First-principles data

TiWNi4 (space group C2/m), +2% biaxial strain in the (010) plane by DFT-PBE -> density of states within about 0.2 eV of the Fermi energy 0.722 states/eV per atom, E_strained − E_unstrained 8.808 meV per atom, average in-plane stress (σxx + σyy)/2 (tensile > 0) 5.630 GPa